| Crystal | Space group | System | Theory | Remark | Result |
|---|---|---|---|---|---|
| CaF2 | Fm-3m | Ru on Ca's site | r2SCAN | this charge state isn't settled | nearest-neighbour Ru–F distance, charge state +1 2.08 Å; off-center distance of the Ru dopant, charge state +1 0.00 Å; nearest-neighbour Ru–F distance, charge state 0 2.35 Å; off-center distance of the Ru dopant, charge state 0 0.00 Å; nearest-neighbour Ru–F distance, charge state -1 2.11 Å; off-center distance of the Ru dopant, charge state -1 1.28 Å |
| alpha-aluminium fluoride | R-3c | ruthenium in an interstitial position | HSE06 | the guest may have taken a host atom's site | nearest-neighbour Ru–F distance, charge state +4 1.85 Å; nearest-neighbour Ru–F distance, charge state +3 1.93 Å |
| rutile MgF2 | P42/mnm | Ru on Mg's site | HSE06 | this charge state isn't settled | nearest-neighbour Ru–F distance, charge state -1 2.22 Å; off-center distance of the Ru dopant, charge state -1 0.00 Å |